Relaxed structures from a DFT study of a free-standing (112) film of 6 cation layers cut from tetragonal (P42/nmc) ZrO2; indexed on a 3.6 × 3.6 × 5.2 Å cell, bare

They can include metastable forms, forms that only their symmetry keeps from distorting, and reference structures, such as a clean host or a free molecule. Many lattices were held, and may come from another functional. Learned potentials proposed many of the starting structures, and made any amorphous part.

A film (24 O and 12 Zr atoms), relaxed in r2SCAN+rVV10:
36
Lattice="5.0837 0 0 0 7.2749 0 0 0 24.4" pbc="T T F"
O 1.705 2.147 7.006
O 4.151 5.1 7.269
Zr 2.589 0.583 7.807
Zr 2.681 3.849 7.776
O 1.698 5.954 7.79
O 3.988 2.255 7.878
Zr 0.036 5.613 8.943
O 4.177 0.116 9.079
O 1.231 3.764 9.293
O 1.603 0.887 9.532
Zr 4.977 2.123 9.613
O 3.74 4.087 9.685
O 0.912 5.807 10.968
O 3.769 1.8 11.203
Zr 2.251 4.207 11.244
Zr 2.243 0.44 11.499
O 3.376 6.045 11.481
O 1.135 2.466 11.59
O 3.676 3.886 12.809
O 0.833 0.308 12.921
Zr 4.785 5.913 12.902
Zr 4.793 2.147 13.156
O 1.226 4.55 13.198
O 3.453 0.549 13.432
O 1.199 2.267 14.716
Zr 2.434 4.227 14.788
O 4.143 5.466 14.868
O 3.774 2.589 15.108
O 1.635 6.234 15.321
Zr 2.578 0.738 15.456
O 1.446 4.098 16.525
O 4.243 0.399 16.607
Zr 0.139 2.503 16.626
Zr 0.047 5.768 16.592
O 1.61 1.252 17.13
O 4.245 4.206 17.394
